First-principles data

InRh2La2 (space group No. 127), (100) slab, terminated by half a plane of In, with Rh beneath by r2SCAN => workfunction 3.43 eV
MnBaP2O7 (space group No. 14), (011) slab, Ba-terminated, with O, Mn and O beneath, from the bulk band edges by r2SCAN+U => ionization energy 5.02 eV
Ge2Sb2Te5 (space group No. 164) by HSE06 => calculated band gap of the monolayer 1.01 eV
ZnHg2Se3 (space group No. 9), neutral point defect V_{Se}, 4a position, fractional coordinates 0.12, 0.26, 0.89, selenium-rich environment by r2SCAN+rVV10 => defect formation enthalpy ΔH_f 1.65 eV